Simulation summary

- Sc₂Zr₂Ag (I4/mmm, no. 139): MACE-MPA-0 (machine-learned potential) enthalpy of formation -0.11 eV atom⁻¹
- Sr₂HfO₄ (Pbam, no. 55), under biaxial strain of -3% in the (001) plane: HSE a-axis lattice constant 5.853 Å, b lattice parameter 9.962 Å, c-axis length 3.411 Å, D_calc 6.975 g/cm^3, avg. NN distance r_NN 2.187 Å, shortest bond length from O to its first coordination sphere 2.030 Å